{"formula": "CuAuSn", "sg": "No. 166", "case": "constrained to the CuInSn lattice", "xc": "PBEsol", "ρ0 × λ (∥ c) [10⁻¹⁶ Ω m²]": 14.38}
{"formula": "MgPb2S3", "sg": "Immm", "xc": "PBEsol", "Debye temperature ΘD from the average sound velocity [K]": 254.4}
{"formula": "Ga2Al5As5P2", "sg": "No. 160", "xc": "PET-OMat-S (machine-learned potential)", "C44 [GPa]": 36.40, "Poisson's ratio (Voigt–Reuss–Hill average)": 0.252, "Vickers hardness (empirical model) [GPa]": 6.192, "speed of sound (longitudinal, polycrystalline) [km s⁻¹]": 5.778, "transverse elastic wave velocity in the polycrystal [km s⁻¹]": 3.329, "Debye temperature ΘD from the average sound velocity [K]": 388.2}
{"formula": "Ti2ZnSn", "sg": "No. 123", "case": "constrained to the Ti2ZnAl lattice", "xc": "r2SCAN+SOC", "density of states within about 0.2 eV of the Fermi energy [states/eV per atom]": 0.755, "mean Fermi velocity ⟨vF⟩ [10⁵ m/s]": 3.338}
{"formula": "BaMgS2", "sg": "No. 63", "xc": "PBEsol", "remark": "without LO-TO splitting", "highest Γ-point phonon frequency [1/cm]": 405}
{"formula": "RbNaPH", "sg": "P3m1", "case": "on the lattice of KNaPH", "xc": "rMGGAC", "calculated minimum vertical band gap [eV]": 2.422}
{"formula": "VCo3Al2", "sg": "No. 123", "xc": "SevenNet-0 (machine-learned potential)", "formation energy from the elements [eV/atom]": -0.49}
{"formula": "CsTe", "sg": "Pbam", "xc": "PET-OMAD-S (machine-learned potential)", "remark": "without LO-TO splitting", "highest Γ-point phonon frequency [1/cm]": 169}
{"formula": "In4AlGaN6", "sg": "No. 6", "xc": "vdW-DF-C09", "remark": "doubtful: it includes the strain energy of another functional's geometry", "formation energy from the elements [eV/atom]": -0.49}
{"formula": "Na3TaO4", "sg": "C2/m", "xc": "BLYP", "formation energy from the elements [eV/atom]": -2.43}
{"formula": "CaMnSi2O6", "sg": "No. 148", "case": "under uniaxial strain of -3% in the [11-20] direction", "xc": "HSE06", "cell parameter along the c axis [Å]": 16.16, "volumetric mass density [g/cc]": 3.234, "mean nearest-neighbour distance [Å]": 1.705, "minimum first-shell coordination distance d_min of Ca [Å]": 2.336, "maximum distance from Ca to its first-shell neighbors [Å]": 2.372, "mean transverse normal strain [%]": 1.132, "experiment": "unstrained CaMnSi2O6 (johannsenite, C2/c): density = 3.52 g/cm³"}
{"formula": "Ti3InC2 MAX phase", "xc": "HSE06", "cell volume per atom [A^3/atom]": 13.2}
{"formula": "CaMgInZn3", "sg": "No. 139", "xc": "PBEsol", "cell volume per atom [A^3/atom]": 19.8}
{"formula": "BaPdPt2O6", "sg": "No. 65", "xc": "HSE06", "remark": "doubtful", "calculated minimum vertical band gap [eV]": 1.373}
{"formula": "In4AlN5", "sg": "No. 119", "xc": "PBEsol", "cell volume per atom [A^3/atom]": 14.3}
{"formula": "TiIrAgCu", "sg": "F-43m", "xc": "rMS-RPBEl", "density of states within about 0.2 eV of the Fermi energy [states/eV per atom]": 0.606, "mean Fermi velocity ⟨vF⟩ [10⁵ m/s]": 4.361}